Formula & Symmetry & Case & Theory & Remark & Result \\
\hline
rhombohedral double perovskite Ba2BiTaO6 & - & +2% uniaxial deformation along [0001] & PET-OMat-S (machine-learned potential) & - & E_strained − E_unstrained 2.229 meV atom⁻¹; tension-positive uniaxial stress 2.119 GPa \\
Ba2TiSnO6 & Pmm2 & -1.2% biaxial strain in the (100) plane & rigid-ion Morse (force field) & doubtful & E_strained − E_unstrained 3.295 meV atom⁻¹; average in-plane normal stress (+ tensile, − compressive) -3.345 GPa \\
ReO3-type WO3 & - & biaxial ε∥ = +1.6%, (001) plane & GGA-PBEsol & - & E_strained − E_unstrained 13.74 meV atom⁻¹; average in-plane normal stress (+ tensile, − compressive) 9.975 GPa \\
AgNa4Cl5 & Immm & biaxial ε∥ = -1.5%, (001) plane & CHGNet 0.3.0 (machine-learned potential) & - & E_strained − E_unstrained 0.911 meV atom⁻¹; average in-plane normal stress (+ tensile, − compressive) -0.417 GPa \\
ordered Hf0.8Zr0.2N & R-3m & +0.5% uniaxial deformation along [11-20] & MACE-MPA-0 (machine-learned potential) & - & E_strained − E_unstrained 0.274 meV atom⁻¹; tension-positive uniaxial stress 1.510 GPa \\
SiO2 & P6_322 & biaxially strained by +2.4% in the (10-10) plane, cell otherwise fixed & GGA-PBE & - & E_strained − E_unstrained 10.39 meV atom⁻¹; average in-plane normal stress (+ tensile, − compressive) 4.192 GPa \\
MnFe3Ni4 & P2/m & biaxial ε∥ = -0.75%, (001) plane & CHGNet 0.3.0 (machine-learned potential) & - & E_strained − E_unstrained 0.722 meV atom⁻¹; average in-plane normal stress (+ tensile, − compressive) -1.410 GPa \\
Li2MnSiO4 & Fmm2 & biaxial ε∥ = +0.5%, (100) plane & MACE-MPA-0 (machine-learned potential) & - & E_strained − E_unstrained 0.222 meV atom⁻¹; average in-plane normal stress (+ tensile, − compressive) 0.662 GPa \\
RuCo & P3m1 & biaxial ε∥ = -1%, (0001) plane & PET-OMat-S (machine-learned potential) & - & E_strained − E_unstrained 3.635 meV atom⁻¹; average in-plane normal stress (+ tensile, − compressive) -4.783 GPa \\
PdPtSbBi & P3m1 & +3.6% shear, axes [11-20] and [0001] & MACE-MPA-0 (machine-learned potential) & - & E_strained − E_unstrained 2.268 meV atom⁻¹; shearing stress (τ) 0.900 GPa \\
CoPd & P3m1 & -2.4% uniaxial deformation along [0001] & EAM (force field) & - & E_strained − E_unstrained 4.732 meV atom⁻¹; tension-positive uniaxial stress -4.786 GPa \\
Ba2AgSb & Fm-3m & -1.5% biaxial strain in the (001) plane & SevenNet-l3i5 (machine-learned potential) & - & E_strained − E_unstrained 2.543 meV atom⁻¹; average in-plane normal stress (+ tensile, − compressive) -0.730 GPa \\
MgCdSSe & Pmm2 & uniaxial strain ∥ [010]: +1%, transverse dimensions constant & GGA-PBEsol & - & E_strained − E_unstrained 0.521 meV atom⁻¹; tension-positive uniaxial stress 0.820 GPa \\
Ba2SrTi3O9 & Cmmm & biaxial ε∥ = -3%, (001) plane & rigid-ion Morse (force field) & - & E_strained − E_unstrained 17.31 meV atom⁻¹; average in-plane normal stress (+ tensile, − compressive) -7.709 GPa \\
Hf2Au3Ga3 & Amm2 & -0.8% uniaxial strain along [001] & MACE-MPA-0 (machine-learned potential) & - & E_strained − E_unstrained 0.138 meV atom⁻¹; tension-positive uniaxial stress -0.333 GPa \\
NiSi2 & Fm-3m & -0.8% uniaxial deformation along [001] & GFN1-xTB (tight binding) & - & E_strained − E_unstrained -0.021 meV atom⁻¹; tension-positive uniaxial stress -0.002 GPa \\
SrH4O3 & Pmc21 & +1.6% biaxial strain in the (100) plane, other dimensions held & PET-OMat-S+D3(BJ) (machine-learned potential) & - & E_strained − E_unstrained 1.457 meV atom⁻¹; average in-plane normal stress (+ tensile, − compressive) 1.508 GPa \\
NaCoZr2F11 & C2/m & -1% uniaxial deformation along [010] & GGA-PBEsol & doubtful & E_strained − E_unstrained 0.622 meV atom⁻¹ \\
LaRu3SiSb & P-6m2 & -0.8% uniaxial deformation along [1-100] & PET-OMAD-S (machine-learned potential) & - & E_strained − E_unstrained 0.474 meV atom⁻¹; tension-positive uniaxial stress -1.185 GPa \\
MgCdPI & P3m1 & +1% biaxial strain in the (0001) plane, other dimensions held & PET-OMAD-S+D3(BJ) (machine-learned potential) & - & E_strained − E_unstrained 2.032 meV atom⁻¹; average in-plane normal stress (+ tensile, − compressive) 1.103 GPa \\
Sr2RuNbO6 & P4/mmm & -1% uniaxial deformation along [110] & MACE-MPA-0 (machine-learned potential) & - & E_strained − E_unstrained 0.717 meV atom⁻¹; tension-positive uniaxial stress -1.731 GPa \\
InTe & I4/mcm & biaxial ε∥ = +1%, (001) plane & SevenNet-l3i5 (machine-learned potential) & - & E_strained − E_unstrained 0.567 meV atom⁻¹; average in-plane normal stress (+ tensile, − compressive) 0.263 GPa \\
PdNiGe2 & P2_1/c & biaxial ε∥ = -1.5%, (001) plane & SevenNet-0 (machine-learned potential) & - & E_strained − E_unstrained 1.800 meV atom⁻¹; average in-plane normal stress (+ tensile, − compressive) -1.262 GPa \\
CaMgGe & F-43m & biaxial ε∥ = -1%, (111) plane & SevenNet-0 (machine-learned potential) & - & E_strained − E_unstrained 1.115 meV atom⁻¹; average in-plane normal stress (+ tensile, − compressive) -0.689 GPa \\